compound, system, functional, remark, "log10 of the probability of reaction per impinging gas molecule at 300 °C, provided the layer does not block it"
the reaction Ru(acac)2(CO)2* → Ru(acac)2(CO)* + CO* on Ru(10-15) precovered with 8.9 H per nm², "1.69 nm² cell, acac: acetylacetonate", harmonic transition-state theory on rev-vdW-DF2, "this method missed its lab check on clean surfaces' barriers; any barrier to entering the layer is left out; may be too fast, as any rise to the separated fragments isn't counted", 0.0
splitting of surface-bound H2O2 into 2 surface-bound OH fragments on molybdenum(110) with a pre-existing oxygen coverage of 10.7 atoms per nm², surface cell area 1.12 nm², harmonic transition-state theory on RPBE//rev-vdW-DF2, "the layer has a lower arrangement that the search missed; any barrier to entering the layer is left out; no saddle, as the path falls straight to the products", -3.5
HCl* dissociation to Cl* + H* on Si-terminated tetragonal WSi2(112) at a preadsorbed Cl density of 8.0 nm⁻², surface cell area 1.24 nm², harmonic transition-state theory on r2SCAN+rVV10//rev-vdW-DF2, the same calculation in rev-vdW-DF2 missed its lab check on clean surfaces' barriers; the layer has a lower arrangement that the search missed; the surface itself rearranges; counts from the reactant's rearranged layer; may include a further rebuilding of the surface, -5.6
"bond-breaking step Ir(CH2CHCH2)3* → Ir(CH2CHCH2)2(CH2CCH2)* + H* on hydrogen-precovered iridium (211), 5.5 H nm⁻²", surface cell area 1.82 nm², harmonic transition-state theory on r2SCAN+rVV10//rev-vdW-DF2, "the same calculation in rev-vdW-DF2 missed its lab check on clean surfaces' barriers; any barrier to entering the layer is left out; may be too fast, as any rise to the separated fragments isn't counted", 0.0
the reaction Ta(CH3)3Cl2* → Ta(CH3)3Cl* + Cl* on Al-terminated Al3Ta(110) precovered with 5.0 C2H5 per nm², 1.4 nm² cell, harmonic transition-state theory on RPBE//rev-vdW-DF2, "the barrier may be too high, as the path starts above the reactants' lowest state; the layer rearranges into a higher form than its reference, and a lower one may exist; may be too fast, as any rise to the separated fragments isn't counted", -21.1
surface step SiH3Cl* → SiH2Cl* + H* on the Ni termination of δ-Ni2Si(100) (cell axes b < a < c) covered beforehand with 2.9 PF3 per nm², surface cell area 1.05 nm², harmonic transition-state theory on RPBE//rev-vdW-DF2, -, 0.0
the reaction (CH3)3CNH2* → CH3C(CH2)(CH3)NH2* + H* on Rh(111) precovered with 3.0 PF3 per nm², 1.01 nm² cell, harmonic transition-state theory on r2SCAN+rVV10//rev-vdW-DF2, "the same calculation in rev-vdW-DF2 missed its lab check on clean surfaces' barriers; any barrier to entering the layer is left out; the slab's lower magnetic state isn't used; may be too fast, as any rise to the separated fragments isn't counted", 0.0
decomposition of SiH2I2* to SiHI2* + H* over silicon-terminated Mo3Si(110) with preadsorbed bromine (7.4 atoms/nm²), surface cell area 1.35 nm², harmonic transition-state theory on rev-vdW-DF2, "this method missed its lab check on clean surfaces' barriers; the layer rearranges into a higher form than its reference, and a lower one may exist; any barrier to entering the layer is left out; only an estimate, as no saddle converged", -8.5